DFT results

compound  space group  case  theory  magnetic moment per atom [μB per atom]
Ge2MnTe4  R-3m  -  LDA  0.4
LaCoZn3  Pm-3m  at 5 GPa  LDA  0.0
Ag2MnGaSe4  Ama2  -  PBEsol  0.5
ordered Fe3Sn0.5Si0.5  R-3m  -  LAK  2.0
FeCo2Ni9  P4/mmm  at 4 GPa  r2SCAN  1.1
WFe2Ni  P4/mmm  +1.6% biaxial strain in the (001) plane  PBEsol+SOC  0.4
CeAu4ZnGa  P4_2/mmc  -  r2SCAN  0.1
La2CoN3  Immm  -  HSE06  0.3
RbCrTe2O8  P-3  -  mBJ  0.2
FePt2Zn  P4/mmm  +2.4% biaxial strain in the (001) plane  LDA  0.8
CrGa  Pm-3m  -0.8% uniaxial strain along [111]  MS0  0.0
CMn2  C2/m  spins up-up-down-down  PBEsol+SOC  0.0
CrCu2ZnN  P4/mmm  -4.5% biaxial strain in the (001) plane, other dimensions held  LDA  0.2
CoCu5  P2/m  on the lattice of AlCu5  optB86b-vdW  0.2
ZnNiO2  Pmmm  -  PBEsol+U  0.0
tetragonal spinel ZnV2O4  -  at 4 GPa  PBEsol  0.0
MnF3  Pm-3m  spins alternating (001) planes  r2SCAN  0.0
Cd2In3MnS8  R-3m  on the lattice of Mg2In3MnS8  PBEsol  0.3
VSn2PtTe8  P3m1  -  r2SCAN+rVV10  0.1
MgCrF6  R-3  -  PBEsol+SOC  0.2
MgCrF5  C2/c  -  HSEsol  0.4
SnZrV2Se8  P2/m  at 1 GPa  HSE06+D3(BJ)  0.2
MgFeIr  Imma  spins up-down-up-down  PBEsol  0.0
PtCo3Ga4  R3  spins alternating (0001) planes  SOGGA  0.0